{"formula": "Pd2S3", "sg": "R-3m, rhombohedral", "xc": "HSE06", "remark": "doubtful: it includes the strain energy of another functional's geometry", "formation energy from the elements [eV atom⁻¹]": -0.11}
{"formula": "C8H8O2Te2", "sg": "P-1, triclinic", "xc": "r²SCAN", "remark": "doubtful: it includes the strain energy of another functional's geometry", "formation energy from the elements [eV atom⁻¹]": -0.11}
{"formula": "In3PAs2", "sg": "Pm, monoclinic", "case": "Pm site ordering, fraction of unlike pairs = 50%", "xc": "PBEsol", "formation energy from the elements [eV atom⁻¹]": -0.19}
{"formula": "Hf6Al2C", "sg": "Fm-3m, cubic", "xc": "r²SCAN", "remark": "doubtful: it includes the strain energy of another functional's geometry", "formation energy from the elements [eV atom⁻¹]": -0.39}
{"formula": "Hg4SnS5", "sg": "R-3m, rhombohedral", "xc": "MACE-MPA-0 (machine-learned potential)", "formation energy from the elements [eV atom⁻¹]": -0.07}
{"formula": "Hf2MgSi2", "sg": "Immm, orthorhombic", "xc": "SCAN+rVV10", "remark": "doubtful: it includes the strain energy of another functional's geometry", "formation energy from the elements [eV atom⁻¹]": -0.56}
{"formula": "NiCo2Cu2Al", "sg": "Imm2", "xc": "PET-OMat-S (machine-learned potential)", "formation energy from the elements [eV atom⁻¹]": 0.00}
{"formula": "Sc2SnN3", "sg": "P-3m1, trigonal", "xc": "r²SCAN", "formation energy from the elements [eV atom⁻¹]": -1.22}